Simulation summary

amorphous indium gallium zinc oxide with an atomic ratio of In:Ga:Zn = 2:1:3, O atom (of a hydroxyl; neighbours Zn at 2.07 Å (which has 5 O), In at 2.23 Å (6 O), In at 2.30 Å (6 O); H at 0.986 Å; 0.99 Å from the defect) at interstitial H (charge +1; as a hydroxyl; nearest metals In at 2.3 Å, Zn at 2.5 Å, In at 2.6 Å, Zn at 3.0 Å and In at 3.1 Å), 1 eV broadening, energies calibrated against the measured ZnO peak; LAK with a full core hole on r2SCAN geometries (remark: such values missed their lab check; a learned potential made the glass); E_onset (O K-edge, σ = 0.25 Mb): 533.84 eV; O K-edge XAS centroid (528–548 eV): 539.01 eV; 1st peak energy in O K-XANES (of 2 peaks): 536.3 eV; O K-edge absorption peak energy (2nd of 2 peaks): 539.2 eV
amorphous In-Ga-Zn oxide (In:Ga:Zn = 2:3:1), O atom (neighbours Zn at 1.91 Å (which has 4 O), In at 2.09 Å (5 O), In at 2.11 Å (5 O); 2.46 Å from the defect) at an O vacancy (charge 0; the missing O was bonded to 2 In and 1 Ga; nearest metals Ga at 1.5 Å, In at 1.7 Å, In at 2.5 Å, Ga at 2.8 Å and Zn at 3.1 Å), 1 eV broadening, energy scale calibrated to ZnO's measured peak; LAK with a full core hole on r2SCAN geometries (remark: such values missed their lab check; a learned potential made the glass); E_onset (O K-edge, σ = 0.25 Mb): 531.51 eV; O K-edge XAS centroid (528–548 eV): 538.28 eV; 1st peak energy in O K-XANES (of 5 peaks): 533.2 eV; O K-edge absorption peak energy (2nd of 5 peaks): 536.9 eV; O K-edge photoabsorption peak location (no. 3 of 5): 539.7 eV; X-ray absorption peak energy E_p (O K edge, 4th of 5 peaks): 544.4 eV
amorphous gallium zinc oxide with an atomic Ga:Zn ratio of 1:1, O atom (neighbours Zn at 1.93 Å (which has 4 O), Ga at 1.95 Å (4 O), Zn at 2.07 Å (4 O), Zn at 2.16 Å (4 O)), pristine structure from quench run 8, 1 eV line broadening, absolute energy scale set by the measured peak of ZnO; r2SCAN with half a core hole (remark: such values missed their lab check; a learned potential made the glass); E_onset (O K-edge, σ = 0.25 Mb): 532.30 eV; O K-edge XAS centroid (528–548 eV): 538.48 eV; photon energy hν of the single maximum in the O K-edge photoabsorption cross-section: 535.0 eV
amorphous indium gallium oxide with an atomic In:Ga ratio of 1:5, O atom (neighbours Ga at 1.84 Å (which has 4 O), Ga at 1.93 Å (6 O), Ga at 1.93 Å (5 O); 3.26 Å from the defect) at an O vacancy (charge 0; the missing O was bonded to 1 In and 3 Ga; nearest metals Ga at 1.3 Å, In at 2.2 Å, Ga at 2.4 Å, Ga at 3.0 Å and In at 3.5 Å), 1 eV broadening, energies calibrated against the measured ZnO peak; r2SCAN with a full core hole (remark: such values missed their lab check; a learned potential made the glass); E_onset (O K-edge, σ = 0.25 Mb): 532.63 eV; O K-edge XAS centroid (528–548 eV): 538.96 eV; 1st peak energy in O K-XANES (of 3 peaks): 535.0 eV; O K-edge absorption peak energy (2nd of 3 peaks): 536.6 eV; O K-edge photoabsorption peak location (no. 3 of 3): 542.2 eV